First-principles data

We ran DFT-PBEsol on a Cl substitutional on O (site 1 of 3) in ordered Ba0.5Sr0.5TaO3 (P4/mmm, tetragonal) (site fraction 1/24) and found that its mean density of states in a window of roughly ±0.4 eV centred on EF is 0.252 states/eV per atom.

When PdGa5 (I4/mcm) is calculated with DFT-PBE (remark: doubtful), the mean density of states in a window of roughly ±0.4 eV centred on EF is 0.242 states/eV per atom.

When a Bi substitutional on S (site 1 of 3) in TaMoS3Se (P3m1, trigonal) (site fraction 1/12) is calculated with rev-vdW-DF2, the mean density of states in a window of roughly ±0.4 eV centred on EF is 0.301 states/eV per atom.

When a Cd substitutional on Al in LuAl3 (P6_3/mmc, hexagonal) (site fraction 1/18) is calculated with DFT-PBEsol, the mean density of states in a window of roughly ±0.4 eV centred on EF is 0.381 states/eV per atom.